Simulation summary

Formula & Case & Theory & A$_{iso}$(¹³C) [MHz] & b(¹³C) (where A∥ = a + 2b) [MHz] & net unpaired spin inside the atomic Voronoi polyhedron [electrons] \\
\hline
4H-carborundum & vanadium-for-Si substitution neighboring a P-for-C substitution, 4H polytype, charge 0, spin 1, on the quasi-cubic site of C and the quasi-cubic site of Si, about C3v symmetry, nucleus: C with 4 Si at 1.87 to 1.89 Å, 4.03 Å from the atom with the most spin, mean of 6 alike & DD-PBE0 on HSE06 geometries & 3.69 & 0.50 & 0.007 \\